Simulation summary

## adsorbate-free Mo(110), surface Mo atom (bonded to 10 Mo, and to 3 C of the adsorbate; 0.1 Å above the adsorbate-free surface's top heavy atom) beside reacted hexafluorobutadiene (split into C4F4 (on Mo) and 2 × F (on Mo)), coverage = 0.89/nm2
r2SCAN+rVV10 results
remark: other products may be lower
min. Mo-Mo bond distance: 2.68 Å
maximum Mo–Mo bond length: 3.15 Å
smallest r(Mo–C) to the adsorbed species: 2.30 Å
max. Mo-C bond length (substrate-adsorbate): 2.36 Å